Computed values

We ran SevenNet-l3i5 (machine-learned potential) on KB2NbO6 (R-3) and found that its bulk modulus B_0 is 45 GPa.
We ran DFT-LDA on Ba2 Bi2 Ca3 O2 (P4̄m2) and found that its highest zone-center phonon frequency of the computed cell is 435.7 cm⁻¹.